{"formula": "orthorhombic Hf3Nb5C8", "sg": "Amm2", "xc": "r2SCAN", "remark": "doubtful", "density of states within about 0.4 eV of the Fermi level [states/eV per atom]": 0.298}